DFT results

RbIF (I4/mmm); DFT (PBEsol) (remark: without LO-TO splitting); top optical phonon: 272 cm⁻¹
AlB4N5 (I-4m2); DFT (PBEsol); shear modulus (Hill average): 268.8 GPa; Young's modulus (Hill average): 636.0 GPa; elastic constant C11: 775.5 GPa; elastic constant C12: 36.63 GPa; elastic constant C13: 176.4 GPa
ordered Hg$_{0.25}$Cd$_{0.75}$S$_{0.5}$Se$_{0.5}$ (R3m, No. 160); r2SCAN meta-GGA; volume: 21.8 Å³ per atom
AgAuIn$_{2}$Te$_{4}$ (Fmm2, No. 42); PET-MAD-S 1.6+D3(BJ) (machine-learned potential); transverse speed of sound in a polycrystal: 1.382 km/s; elastic Debye temperature: 142.6 K
CdAg (P4/nmm); HSE06 hybrid DFT (remark: doubtful: the k-mesh, or the interpolation on it, may be too coarse); density of states within about 0.2 eV of the Fermi level: 0.221 states/eV per atom; mean Fermi velocity: 14.07 10⁵ m/s
Pd$_{3}$Cu (Pmmm, No. 47); DFT-LDA; density of states within about 0.2 eV of the Fermi level: 1.520 states/eV per atom; mean Fermi velocity: 2.258 10⁵ m/s
CaPb$_{2}$F$_{6}$ (Immm, No. 71); r2SCAN meta-GGA; density: 6.564 g/cm³; mean distance to the nearest neighbour: 2.415 Å; lattice constant a: 4.081 Å; lattice constant b: 5.777 Å; lattice constant c: 12.20 Å; mean distance from the Ca site to its 8 nearest neighbours: 2.402 Å
ordered Ga$_{0.75}$Al$_{0.25}$P$_{0.25}$Sb$_{0.75}$ (Pmm2, No. 25); HSE06 hybrid DFT; theoretical band gap: 0.78 eV